{"compound": "Ag3(PF6)F2", "space_group": "C222", "method": "r2SCAN+rVV10", "electron DOS mass mde [mₑ]": 0.80, "NC (300 K) [cm^-3]": 1.8e+19, "splitting between the lowest and second-lowest conduction bands [eV]": 2.04, "hole effective mass mh* [mₑ]": 9.5, "effective hole mass for density of states calculations [mₑ]": 10, "effective density of states in the valence band at 300 K [cm^-3]": 7.9e+20}
{"compound": "SrCa2V2O8", "space_group": "R-3", "method": "r2SCAN", "electron DOS mass mde [mₑ]": 11, "NC (300 K) [cm^-3]": 8.6e+20, "splitting between the lowest and second-lowest conduction bands [eV]": 0.08, "hole effective mass mh* [mₑ]": 4.5, "effective hole mass for density of states calculations [mₑ]": 14, "effective density of states in the valence band at 300 K [cm^-3]": 1.3e+21}
{"compound": "RbAl(SeO4)2", "space_group": "P-3", "method": "r2SCAN", "electron DOS mass mde [mₑ]": 0.63, "NC (300 K) [cm^-3]": 1.3e+19, "splitting between the lowest and second-lowest conduction bands [eV]": 0.90, "hole effective mass mh* [mₑ]": 4.0, "effective hole mass for density of states calculations [mₑ]": 5.9, "effective density of states in the valence band at 300 K [cm^-3]": 3.6e+20}
{"compound": "K2BiIO6", "space_group": "Fm-3m", "method": "r2SCAN", "electron DOS mass mde [mₑ]": 0.77, "NC (300 K) [cm^-3]": 1.7e+19, "splitting between the lowest and second-lowest conduction bands [eV]": 4.50, "hole effective mass mh* [mₑ]": 0.65, "effective hole mass for density of states calculations [mₑ]": 2.6, "effective density of states in the valence band at 300 K [cm^-3]": 1.1e+20}
{"compound": "RbAgMnCl4", "space_group": "P21/m", "method": "r2SCAN+U+rVV10", "electron DOS mass mde [mₑ]": 0.46, "NC (300 K) [cm^-3]": 7.9e+18, "gap to the next-higher conduction band in the same spin channel [eV]": 0.73, "hole effective mass mh* [mₑ]": 3.1, "effective hole mass for density of states calculations [mₑ]": 7.3, "effective density of states in the valence band at 300 K [cm^-3]": 5e+20}
{"compound": "MoPO4", "space_group": "Cmcm", "method": "r2SCAN+U", "electron DOS mass mde [mₑ]": 1.4, "NC (300 K) [cm^-3]": 4.1e+19, "gap to the next-higher conduction band in the same spin channel [eV]": 0.00, "hole effective mass mh* [mₑ]": 4.6, "effective hole mass for density of states calculations [mₑ]": 5.3, "effective density of states in the valence band at 300 K [cm^-3]": 3.1e+20}
{"compound": "Cs2RbBr3", "space_group": "Immm", "method": "r2SCAN+rVV10", "electron DOS mass mde [mₑ]": 0.38, "NC (300 K) [cm^-3]": 5.9e+18, "splitting between the lowest and second-lowest conduction bands [eV]": 1.25, "hole effective mass mh* [mₑ]": 3.7, "effective hole mass for density of states calculations [mₑ]": 12, "effective density of states in the valence band at 300 K [cm^-3]": 1.1e+21}
{"compound": "SrCrU2N5", "space_group": "Immm", "method": "r2SCAN", "electron DOS mass mde [mₑ]": 4.9, "NC (300 K) [cm^-3]": 2.8e+20, "gap to the next-higher conduction band in the same spin channel [eV]": 0.11, "hole effective mass mh* [mₑ]": 6.7, "effective hole mass for density of states calculations [mₑ]": 11, "effective density of states in the valence band at 300 K [cm^-3]": 8.9e+20}